Crystal; Symmetry; System; Theory; Remark; Result
alpha-arsenic triselenide; -; Y-on-As substitution, 4e Wyckoff site, 3 Se neighbours, mean distance 2.42 Å; r²SCAN+rVV10 with HSE06 band edges; such peaks were too low in GaN; emission peak if radiative (electron capture at charge +2) 0.69 eV
ordered In₀.₁₂₅Al₀.₈₇₅N; Cm, no. 8; La-on-In substitution, ordered alloy; r²SCAN with HSE06 band edges + a polaron self-interaction correction; such peaks were too low in GaN; emission peak if radiative (electron capture at charge +1) 2.82 eV
zirconia; Pca2₁, no. 29; Mn interstitial defect; r²SCAN with HSE06 band edges; "a lower state may be missing; such peaks were too low in GaN"; emission peak if radiative (electron capture at charge +3) 1.92 eV
B-tantalum pentoxide; -; Pt-on-Ta substitution; r²SCAN with HSE06 band edges; such peaks were too low in GaN; emission peak if radiative (electron capture at charge 0) 2.31 eV
4H-SiC; P63mc; Ca on Si's site, on the 2a site with 4 C neighbours at a mean 1.88 Å; r²SCAN with HSE06 band edges; such peaks were too low in GaN; emission peak if radiative (hole capture at charge -2) 1.45 eV
ordered Hf₀.₅Zr₀.₅O₂; P1̄, no. 2; C interstitial defect, ordered alloy; r²SCAN with HSE06 band edges; "a lower state may be missing; a charge may not be stable; such peaks were too low in GaN"; emission peak if radiative (hole capture at charge +1) 1.85 eV
ferroelectric lithium tantalate; -; Na-on-Ta substitution; r²SCAN with HSE06 band edges; such peaks were too low in GaN; emission peak if radiative (electron capture at charge -1) 1.43 eV
ordered Ge₀.₂₅Si₀.₇₅; P4̄m2, no. 115; Re-on-Ge substitution, ordered alloy; r²SCAN with HSE06 band edges; "such peaks were too low in GaN; this method missed its lab check on levels"; emission peak if radiative (electron capture at charge 0) 0.50 eV
alpha-Si3N4; P31c; Hf on Si's site, on the 6c site with 4 N neighbours at a mean 1.74 Å; r²SCAN with HSE06 band edges; such peaks were too low in GaN; emission peak if radiative (hole capture at charge -1) 4.05 eV
zinc telluride; -; Cr-on-Zn substitution; r²SCAN+rVV10 with HSE06 band edges; "such peaks were too low in GaN; this method missed its lab check on levels"; emission peak if radiative (hole capture at charge -1) 1.15 eV
ordered Sc₀.₁₂₅Al₀.₈₇₅N; Cm, no. 8; Co-on-Al substitution, atomically ordered alloy, substitution at the 2a Wyckoff site, 4 neighbouring N atoms, average site–N distance 1.91 Å; r²SCAN with HSE06 band edges; "such peaks were too low in GaN; this method missed its lab check on levels"; emission peak if radiative (electron capture at charge 0) 2.30 eV
α-quartz germanium dioxide; P3₁21, no. 152; Ti interstitial defect; r²SCAN with HSE06 band edges; "a lower state may be missing; an unsure finite-size correction; such peaks were too low in GaN"; emission peak if radiative (electron capture at charge +4) 2.93 eV
bixbyite scandium oxide; -; Sb-on-Sc substitution, lattice site of multiplicity 8 and Wyckoff letter a, bonded to 6 O, bond lengths averaging 2.12 Å; r²SCAN with HSE06 band edges; such peaks were too low in GaN; emission peak if radiative (hole capture at charge 0) 1.84 eV
ferroelectric orthorhombic hafnium oxide; -; C-on-Hf substitution; r²SCAN with HSE06 band edges; "a charge may not be stable; such peaks were too low in GaN"; emission peak if radiative (hole capture at charge -3) 3.38 eV